DFT results

HSE06 run on perovskite yttrium scandate, substitutional La impurity at the Sc site, x_La = 12.5% finished: lattice constant a = 5.739 Å, b-axis length = 8.096 Å, length of lattice vector c = 5.453 Å, mean dopant-site bond length (CN = 6) = 2.322 Å, ΔV_atom/V_atom = 3.860 %
PBEsol run on monoclinic Mo4 Si3 Ta1 (C2/c), neutral antisite Mo on the Ta sublattice, 32-site supercell, all Δμ = 0 relative to the elemental phases finished: formation energy = -0.08 eV
HSE06 run on (10-11) rhombohedral Pd3 Pt3 Rh1 surface (R-3), 11.4 Å thick layer finished: density of states within about 0.2 eV of the Fermi energy = 1.044 states/eV per atom
r2SCAN run on EuHg (Pm-3m), neutral Eu vacancy, 32-atom cell finished: spin polarization around the Fermi energy = 68.84 %, net spin magnetization integrated over the cell = 107.6 μB, maximum local spin moment = 6.959 μB
PBEsol run on Ga4C3 (C2/m) (remark: doubtful: two programs disagree under PBEsol) finished: optical constant k at λ = 589 nm = 0.226, refractive index n (λ = 193 nm) = 2.300
r2SCAN run on monoclinic Cs1 In1 P2 Zn1 (C2/m) finished: calculated band gap Eg = 1.13 eV
PBEsol run on triclinic Cd8 S4 Se1 Te3 (P1), neutral antisite Se on the S sublattice (site 3 of 4), 32-site supercell, all Δμ = 0 relative to the elemental phases finished: formation energy = 0.07 eV
HSE06 run on N1 Rh1 Zr3, film with its surfaces parallel to the (110) planes, thickness ≈ 9 Å, indices referred to the ordered cell finished: calculated band gap Eg = 0.00 eV
SevenNet-l3i5 (machine-learned potential) run on (100) tetragonal Co1 Pd1 Pt1 V1 surface (I-4m2), 9.3 Å thick layer finished: γ_surf = 1.97 J/m2
r2SCAN run on (110) cubic F6 K1 Rb2 Rh1 surface (Fm-3m), 6.3 Å thick layer finished: γ_surf = 0.34 J/m2
BEEF-vdW run on tetragonal As2 Ge1 Si1 Te4 Zr4 (I-42m) finished: density of states within about 0.4 eV of the Fermi energy = 0.356 states/eV per atom
HSE06 run on tetragonal Au4 Pt5 (I4/mmm), neutral Au vacancy defect, supercell size: 27 atoms finished: density of states within about 0.4 eV of the Fermi energy = 0.636 states/eV per atom